First-principles data

NbTaBiAlO8 [P2, #3]; DFT (LDA) (remark: doubtful: it includes the strain energy of another functional's geometry); mixing energy relative to Bi2TaNbO8 and Al2TaNbO8 in the P2 structure 95.71 meV atom⁻¹